compound  system  theory  remark  relative electronic energy of the doublet state (quartet = 0) [eV]
gaseous ReO(NMe2)⁺  quartet, cation of: (dimethylamido)oxorhenium  ωB97M-V//ωB97X-D3(BJ)  the doublet is spin-contaminated, so the true gap may differ much  0.33
gaseous WHCl2  name: dichlorohydridotungsten  ωB97M-V//ωB97X-D3(BJ)  the doublet is spin-contaminated, so the true gap may differ much  0.46
gaseous Fe(allyl)2⁻  quartet, anion of: bis(allyl)iron  ωB97M-V//ωB97X-D3(BJ)  a ground state's spin is unsure  0.27
gaseous TaClBr  name: bromochlorotantalum  PBE0-D3(BJ)//ωB97X-D3(BJ)  the doublet is spin-contaminated, so the true gap may differ much; a ground state's spin is unsure  0.25
gaseous Mo(NtBu)(NMe2)  name: (tert-butylimido)(dimethylamido)molybdenum  PBE0-D3(BJ)//ωB97X-D3(BJ)  the doublet is spin-contaminated, so the true gap may differ much  0.62
gaseous V(OH)3⁻  quartet, anion of: trihydroxovanadium  r2SCAN-D4//ωB97X-D3(BJ)  the doublet is spin-contaminated, so the true gap may differ much  0.35
gaseous Mo(CO)2(N2)⁺  quartet, cation of: dicarbonyl(dinitrogen)molybdenum  B2GP-PLYP-D3(BJ)//ωB97X-D3(BJ)  a ground state's spin is unsure  0.03
gaseous CoS  name: cobalt monosulfide  B2GP-PLYP-D3(BJ)//ωB97X-D3(BJ)  the doublet is spin-contaminated, so the true gap may differ much  0.13